Simulation summary

Compound, Case, Functional, Remark, Thermochemical threshold energy at 0 K [eV]
gas-phase ion-pair formation e⁻ + InMe2(SMe) → InMe2⁺ + SMe⁻ + e⁻, -, B2GP-PLYP-D3(BJ)//ωB97X-D3(BJ), not checked against measurements, 7.19
gas-phase ion-pair formation e⁻ + GaMe2(OSiH3) → GaMe(OSiH3)⁺ + CH3⁻ + e⁻, -, B2GP-PLYP-D3(BJ)//ωB97X-D3(BJ), not checked against measurements, 9.76
gas-phase dissociative electron attachment e⁻ + nBuSH → CH3CH2CH2CHSH⁻ + H, parent molecule: 1-butanethiol, PBE0-D3(BJ)//ωB97X-D3(BJ), not checked against measurements, 3.28
capture of a free electron by vapor-phase Sn(OH)2 with dissociation to Sn(OH)⁻ + OH, -, ωB97M-V//ωB97X-D3(BJ), not checked against measurements, 3.29
gas-phase DI process e⁻ + MgI(OH) → 2e⁻ + MgI⁺ + OH, -, PBE0-D3(BJ)//ωB97X-D3(BJ), not checked against measurements, 11.86
the gas-phase dissociative ionization e⁻ + ReO3(OH) → ReO2(OH) + O⁺ + 2 e⁻, -, r²SCAN-D4//ωB97X-D3(BJ), not checked against measurements, 20.04
gas-phase dissociative electron attachment e⁻ + TaCl3(OiPr) → TaCl2(OiPr)⁻ + Cl, -, PBE0-D3(BJ)//ωB97X-D3(BJ), not checked against measurements, 3.66
gas-phase dissociative ionization e⁻ + Ta(tBu)F4 → Ta(tBu)F3⁺ (rearranged) + F + 2 e⁻, -, r²SCAN-D4//ωB97X-D3(BJ), not checked against measurements, 12.55
the gas-phase dissociative ionization e⁻ + AlMe2(NiPr2) → AlMe(NiPr2) + CH3⁺ + 2 e⁻, -, PBE0-D3(BJ)//ωB97X-D3(BJ), not checked against measurements, 13.39
CF2⁺ + H + 2e⁻ channel in electron ionization of gaseous CHF2, -, PBE0-D3(BJ)//ωB97X-D3(BJ), not checked against measurements, 14.02
gas-phase dissociative ionization e⁻ + GaMe2(NC4H8) → GaMe(NC4H8) + CH3⁺ + 2 e⁻, ligand: pyrrolidino, ωB97M-V//ωB97X-D3(BJ), not checked against measurements, 13.04
the gas-phase dissociative electron attachment e⁻ + SeCl(NEtMe) → Se(NEtMe) + Cl⁻, -, r²SCAN-D4//ωB97X-D3(BJ), not checked against measurements, -0.99
gas-phase EI fragmentation pathway O2CH + e⁻ → HCO + O⁺ + 2e⁻, parent molecule: the neutral radical of the formato ligand, r²SCAN-D4//ωB97X-D3(BJ), not checked against measurements, 18.28
the gas-phase dissociative ionization e⁻ + SiCpCl → SiCl⁺ + Cp + 2 e⁻, -, B2GP-PLYP-D3(BJ)//ωB97X-D3(BJ), not checked against measurements, 10.50
ion-pair production in the gas phase (e + W(NH2)2 → W(NH2)⁺ + NH2⁻ + e), -, r²SCAN-D4//ωB97X-D3(BJ), not checked against measurements; a ground state's spin is unsure, 10.15
gas-phase ion-pair formation e⁻ + Nb(NtBu)Cl → Nb(NtBu)⁺ + Cl⁻ + e⁻, -, B2GP-PLYP-D3(BJ)//ωB97X-D3(BJ), not checked against measurements, 7.69
dissociative electron attachment to gas-phase SiHFI2 yielding I⁻ and SiHFI, -, PBE0-D3(BJ)//ωB97X-D3(BJ), not checked against measurements, 0.16
gas-phase ion-pair formation e⁻ + MoO2MeCl → MoO2Me⁺ + Cl⁻ + e⁻, -, B2GP-PLYP-D3(BJ)//ωB97X-D3(BJ), not checked against measurements, 9.44
"dissociative attachment of a free electron to VO(OH) (gas phase, products V(OH)⁻ and O)", -, PBE0-D3(BJ)//ωB97X-D3(BJ), not checked against measurements, 5.57
gas-phase dissociative ionization e⁻ + InH2(tBu) → InH2⁺ + tBu + 2 e⁻, -, PBE0-D3(BJ)//ωB97X-D3(BJ), not checked against measurements, 8.74
gas-phase EI fragmentation pathway ReO3H + e⁻ → ReO2H + O⁺ + 2e⁻, -, PBE0-D3(BJ)//ωB97X-D3(BJ), not checked against measurements; a ground state's spin is unsure, 20.39
gas-phase ion-pair formation e⁻ + MoO2(Me-amd) → MoO(Me-amd)⁺ + O⁻ + e⁻, "Me-amd: N,N'-dimethylacetamidinato", B2GP-PLYP-D3(BJ)//ωB97X-D3(BJ), not checked against measurements, 11.88
the gas-phase dissociative ionization e⁻ + CO → C⁺ + O + 2 e⁻, -, PBE0-D3(BJ)//ωB97X-D3(BJ), not checked against measurements, 22.43
CrBr⁺ + O + 2e⁻ channel in electron ionization of gaseous CrOBr, -, r²SCAN-D4//ωB97X-D3(BJ), not checked against measurements; an electronic state is unsure, 13.45
gas-phase dissociative ionization e⁻ + Nb(NtBu)H3 → NbH3 + NtBu⁺ (rearranged) + 2 e⁻, -, PBE0-D3(BJ)//ωB97X-D3(BJ), not checked against measurements; the double hybrid and the other functionals disagree; a structure keeps a stray imaginary mode, 11.70
the gas-phase dissociative ionization e⁻ + SiCl(NH2) → Si(NH2) + Cl⁺ + 2 e⁻, -, r²SCAN-D4//ωB97X-D3(BJ), not checked against measurements, 17.50
gas-phase dissociative attachment (e + SnCl2(NH2)2 → NH2⁻ + SnCl2(NH2)), -, ωB97M-V//ωB97X-D3(BJ), not checked against measurements, 2.38
the gas-phase ion-pair formation e⁻ + TaCl3(OEt) → TaCl2(OEt)⁺ + Cl⁻ + e⁻, -, r²SCAN-D4//ωB97X-D3(BJ), not checked against measurements, 7.52
Br⁻ + SnBrI⁺ ion-pair channel of gas-phase SnBr2I under electron impact, -, r²SCAN-D4//ωB97X-D3(BJ), not checked against measurements, 7.35
the gas-phase dissociative ionization e⁻ + MoO → Mo⁺ + O + 2 e⁻, -, CCSD(T)//ωB97X-D3(BJ), not checked against measurements; a large triples correction, 12.42
gas-phase dissociative ionization e⁻ + GaCl(NMe3) → GaCl + NMe3⁺ + 2 e⁻, -, r²SCAN-D4//ωB97X-D3(BJ), not checked against measurements, 8.07
dissociative electron attachment to gas-phase CoCl(CO)3 yielding Cl⁻ and Co(CO)3, -, ωB97M-V//ωB97X-D3(BJ), not checked against measurements; a ground state's spin is unsure, 0.05